[DFT (r2SCAN)] Al1 Ge3 N5 (space group Pna21, #33): density = 4.79 g/cm³, energy above competing phases = 54 meV/atom, cohesive energy = 4.79 eV/atom
[r2SCAN+rVV10] MgPtP2 (magnesium platinum phosphide) (space group P-3m1, #164): net magnetic moment = 0.0 μB/atom
[r2SCAN+rVV10] Co1 Sb2 Te5 (space group R-3m, #166): density = 6.92 g/cm³, energy above competing phases = 72 meV/atom, cohesive energy = 2.97 eV/atom, states at Fermi level = 0.20 per eV per atom
[r2SCAN+rVV10] I1 S1 V1 (space group P21/m, #11): bulk modulus = 29 GPa
[r2SCAN+DMFT at 600 K with a fixed double counting] V8Ru16ZnGe7 (vanadium ruthenium zinc germanide) (space group Fm-3m, #225), double counting: fixed, bands: r2scan, kelvin: 600: magnetic ions' share of the states at the poorer edge of the gap by DMFT, taken as 0 if there is no gap or a wide band sets it = 0.00 %
[DFT (r2SCAN)] Ba2SrCu3O7 (barium strontium copper oxide) (space group Pmmm, #47), (112) surface: surface energy = 0.9 J/m2
[r2SCAN+U] MgMoO3 (magnesium molybdenum oxide) (space group Pnma, #62): bulk modulus = 196 GPa
[r2SCAN+U] Ni2V2O7 (space group Fdd2): density = 3.90 g/cm³, energy above competing phases = 65 meV/atom
[r2SCAN+rVV10] Y4TiSb5 (yttrium titanium antimonide) (space group P-3m1, #164): volume = 28 Å³/atom
[DFT (LDA)] LiMnN (lithium manganese nitride) (space group Pmn21, #31) (remark: the magnetic order is undecided): net magnetic moment = 0.0 μB/atom
[DFT (r2SCAN)] Cr5B (chromium boride) (space group Cmcm, #63): density = 6.43 g/cm³, energy above competing phases = 151 meV/atom, cohesive energy = 3.93 eV/atom, states at Fermi level = 0.20 per eV per atom
[DFT (r2SCAN)] F6 Mg1 Si1 (space group Pn-3, #201): net magnetic moment = 0.0 μB/atom
[DFT (r2SCAN)] Th2Se3 (thorium selenide) (space group Pmc21, #26): density = 8.46 g/cm³, cohesive energy = 5.74 eV/atom, states at Fermi level = 0.581 per eV per atom
[DFT (r2SCAN)] ReCoB (rhenium cobalt boride) (space group Pnma, #62), (013) surface, spin polarization neglected: surface energy = 3.1 J/m2
[r2SCAN+rVV10] Ga2MoSe6 (gallium molybdenum selenide) (space group P21/c, #14): theoretical least direct gap = 1.32 eV
[DFT (r2SCAN)] TiWF6 (titanium tungsten fluoride) (space group P-1, #2): bulk modulus = 22 GPa